r²SCAN+rVV10 with HSE06 band edges predicts that substitutional Mg on the In site in AgIn$_3$P$_2$Te$_2$ (P$\bar{4}$m2, tetragonal) (site 1d at 0 0 0.5) has a (0/−) level relative to the valence band maximum of 0.05 eV and a (0/−) level's depth below the conduction band minimum of 0.68 eV. r²SCAN with HSE06 band edges predicts that the Zn vacancy in 15R-zinc(II) sulfide (site 3a at 0 0 0) (remark: further charges may be stable) has a (−/2−) level relative to the valence band maximum of 1.33 eV and a (−/2−) level's depth below the conduction band minimum of 2.09 eV. DD-RSH-CAM predicts that substitutional K on the Ba site in Ba$_2$GeSb$_4$S$_{10}$ (P4$_2$/mbc, tetragonal) has a (+/−) level relative to the valence band maximum of 0.46 eV and a (+/−) level's depth below the conduction band minimum of 1.67 eV. HSE predicts that substitutional F on the Se site in Sr$_2$GaAlSe$_5$ (Cmc2$_1$, orthorhombic) (site 4a at 0 0.28 0.02) has a (+/0) level relative to the valence band maximum of 2.24 eV and a (+/0) level's depth below the conduction band minimum of 0.03 eV.